Computed values

Calculations on the 193Ir Mössbauer spectrum of Ba6IrAu2 (Pnnm) with r²SCAN yield a quadrupole splitting ΔE_Q of Ir of 0.33 mm/s, an EFG V_zz (Ir) of 2.05 ×10²¹ V/m² and a η of the EFG at Ir of 0.50.
Calculations on ordered MoSe₁.₅S₀.₅ (P6̄m2) with r2SCAN with spin–orbit coupling (remark: The undoped crystal's own electrons and holes change the coefficient by 10 μV/K or more up to 10¹⁹ per cm³ at 600 K and up to 10¹⁹ at 900 K, and the second set's often at heavier doping and lower temperature too. Those values, of which some even have their sign reversed, hang on the gap, and on giving electrons and holes the same relaxation time. r2SCAN usually makes a gap too narrow) yield an intrinsic c-axis thermopower at 300 K of 874 μV K⁻¹ and an intrinsic c-axis thermopower at 600 K of 565 μV K⁻¹.
Calculations on Y₂AuAl₂ (P4/mbm) with r²SCAN yield an EFG V_zz (Au) of 3.29 ×10²¹ V/m², a η of the EFG at Au of 0.00, an absolute value of eQV_zz/h at the gold nucleus of 43.5 MHz and a highest-frequency Au NQR line of 21.7 MHz.
Calculations on the 193Ir Mössbauer parameters of Sc₅Co₄Ir (P4/mmm) with r²SCAN yield a quadrupole splitting ΔE_Q of Ir of -0.83 mm/s, an EFG V_zz (Ir) of -5.38 ×10²¹ V/m² and a η of the EFG at Ir of 0.00.
Calculations on a fluorine-on-nitrogen antisite in thorium nitride fluoride (R3̄m) (defect formation energy minimized over growth conditions) with r2SCAN with HSE06 band edges (remark: further charges may be stable) yield a ΔE_f(q = +2) with the Fermi energy at the VBM of -4.39 eV.
Calculations on Sr₅Ca₂Zn (Pbam) with r²SCAN yield an absolute value of eQV_zz/h at the zinc nucleus of 1.64 MHz and a highest-frequency Zn NQR line of 0.448 MHz.
Calculations on hole-type charge carriers in Ca₅Ta₄O₁₅ (P3̄c1) with HSE06 with spin–orbit coupling (remark: The holes are so heavy that they may hop rather than move in bands, which the calculation assumes) yield a Seebeck coefficient (1e+18 cm⁻³ doping, 600 K) of 855 μV K⁻¹, a Seebeck coefficient (1e+19 cm⁻³ doping, 600 K) of 656 μV K⁻¹, a Seebeck coefficient (1e+20 cm⁻³ doping, 600 K) of 458 μV K⁻¹ and a Seebeck coefficient (1e+21 cm⁻³ doping, 600 K) of 260 μV K⁻¹.
In experiments on CuFeO2 (R-3m), the band gap is 1.5 eV (delafossite). Calculations on delafossite CuFeO2 (R-3m) with PBE0 yield a calculated E_g of 2.58 eV.
Calculations on LaIr2In7 (I4/mmm) with r²SCAN yield an absolute value of eQV_zz/h at the iridium nucleus of 82.6 MHz and a highest-frequency Ir NQR line of 41.3 MHz.
Calculations on ScRhIrZn (Pmmm) with r²SCAN yield an EFG V_zz (Ir) of -14.9 ×10²¹ V/m², a η of the EFG at Ir of 0.22, an absolute value of eQV_zz/h at the iridium nucleus of 293 MHz and a highest-frequency Ir NQR line of 148 MHz.
Calculations on Ir₂ZrGa (I4/mmm) with r²SCAN yield an EFG V_zz (Ir) of 13.1 ×10²¹ V/m², a η of the EFG at Ir of 0.00, an absolute value of eQV_zz/h at the iridium nucleus of 259 MHz and a highest-frequency Ir NQR line of 130 MHz.
With r2SCAN with spin–orbit coupling, we obtain for Rh2IrPt9 (P4/mmm) a m_orb(Rh) for M ∥ c of 0.033 μB, a m_orb(Ir) for M ∥ c of -0.016 μB, a μ_orb of Rh (spins ∥ [110]) of 0.038 μB and a μ_orb of Ir (spins ∥ [110]) of 0.002 μB.
With r2SCAN shifted to the HSE06 gap, we obtain for SrTiOsO₆ (C2) a calculated energy difference ΔE (absorption onset minus band gap) of 0.02 eV and a direct absorption coefficient at 589 nm of 1.9 per μm.
With r²SCAN, we obtain for LaMnInSe₃ (P2₁/m) an antiferromagnetic ordering temperature of 60 K and a spin wave (SW) bandwidth W_SW of 38 meV.
With r2SCAN with spin–orbit coupling, we obtain for Ba2GeP2 (P21/c) (remark: The undoped crystal's own electrons and holes change the coefficient by 10 μV/K or more up to 10¹⁸ per cm³ at 600 K and up to 10¹⁹ at 900 K, and the second set's often at heavier doping and lower temperature too. Those values, of which some even have their sign reversed, hang on the gap, and on giving electrons and holes the same relaxation time. r2SCAN usually makes a gap too narrow. HSE06 gives these bands a gap of 0.94 eV) a smallest eigenvalue of the σ/τ tensor at zero doping and 300 K of 3.5e-06 ×10¹⁸ per Ω m s.
With r2SCAN with spin–orbit coupling, we obtain for hole-type charge carriers in ScSb₃Te₆ (R3̄m) (remark: The undoped crystal's own electrons and holes change the coefficient by 10 μV/K or more up to 10¹⁸ per cm³ at 600 K and up to 10¹⁹ at 900 K, and the second set's often at heavier doping and lower temperature too. Those values, of which some even have their sign reversed, hang on the gap, and on giving electrons and holes the same relaxation time. r2SCAN usually makes a gap too narrow. HSE06 gives these bands a gap of 0.87 eV) a Seebeck coefficient (1e+18 cm⁻³ doping, 900 K) of -2 μV K⁻¹.